RPBE//rev-vdW-DF2 gives Al(iPr-amd)(C2H5)2 adsorbed on Al-terminated θ-CuAl2(001) (iPr-amd: N,N'-diisopropylacetamidinate) (remark: the same calculation in rev-vdW-DF2 missed its lab check) an adsorption energy E_ads (negative = bound) of 1.39 eV and a formation energy w.r.t. Al(s) + CH4(g) + NH3(g) + H2(g) of 11.95 eV.
ωB97M-V//r²SCAN+rVV10 gives C2H2 on clean α-Al2O3(0001) (coverage 0.73 per nm², intact) an adsorption energy (negative if bound) of -0.96 eV.
RPBE-D3//r²SCAN+rVV10 gives MeSO3H adsorbed on hydroxylated monoclinic HfO2(-111), with 2.3 terminal OH and 2.3 bridging OH per nm² (coverage 0.76 per nm², intact) (remark: not checked against measurements; at best metastable, as a reacted form is lower in r2SCAN+rVV10) an adsorption energy (negative if bound) of -0.98 eV.
optB88-vdW//rev-vdW-DF2 predicts that C2H2_ads on iridium (111) (remark: the same calculation in rev-vdW-DF2 missed its lab check) has an adsorption energy E_ads (negative = bound) of -2.89 eV and a ΔEf [CH4(g)/H2(g) reference] of 1.54 eV.
HSE06-D3//r²SCAN+rVV10 predicts that CF3 adsorbate on the (101) surface of α-cristobalite SiO2 with a single silanol coverage of 4.9 per nm² (coverage 0.61 per nm², intact) (remark: the same calculation in r2SCAN+rVV10 missed its lab check; at best metastable, as a reacted form is lower in r2SCAN+rVV10) has an adsorption energy (negative if bound) of -0.20 eV.
rev-vdW-DF2 gives cyclo[CH(SiH3)CHCHCHCH] adsorbed on Si-terminated tetragonal MoSi2(112) (remark: this method missed its lab check) an adsorption energy E_ads (negative = bound) of -1.70 eV and a formation energy taking SiH4(g), CH4(g) and H2(g) as reference states of 4.29 eV.
RPBE//rev-vdW-DF2 gives Ni(tmeda)Cl2 adsorbed on Si-terminated NiSi2(111) (tmeda: tetramethylethylenediamine) (remark: the same calculation in rev-vdW-DF2 missed its lab check; may be bound too weakly, as this method favours another spin; some starts fell apart, so it may be short-lived) an adsorption energy E_ads (negative = bound) of -0.21 eV and a formation energy (reference states: Ni(s), CH4(g), NH3(g), HCl(g), H2(g)) of 6.62 eV.
rev-vdW-DF2 predicts that PhSH adsorbed on TiN(111), with a full layer of NH in the places of the next N (coverage 1.08 per nm², intact) (remark: not checked against measurements; an idealized termination) has an adsorption energy (negative if bound) of -0.52 eV.
rev-vdW-DF2 predicts that clean TaC(100) with adsorbed NH3 (coverage 0.78 per nm², intact) (remark: the same calculation in r2SCAN+rVV10 missed its lab check) has an adsorption energy (negative if bound) of -1.15 eV.
RPBE-D3//r²SCAN+rVV10 gives PH3 on the unhydroxylated clean wz-ZnO(10-10) surface (coverage 0.75 per nm², intact) (remark: not checked against measurements) an adsorption energy (negative if bound) of -0.99 eV.
rev-vdW-DF2//r²SCAN+rVV10 gives B2H6 on the clean bixbyite Y2O3(111) surface (coverage 0.52 per nm², intact) (remark: not checked against measurements; at best metastable, as a reacted form is lower in r2SCAN+rVV10) an adsorption energy (negative if bound) of -0.59 eV.
r²SCAN+rVV10//rev-vdW-DF2 predicts that HI on Al/Sc-terminated Al3Sc(111) (remark: the same calculation in rev-vdW-DF2 missed its lab check) has an adsorption energy E_ads (negative = bound) of -0.53 eV.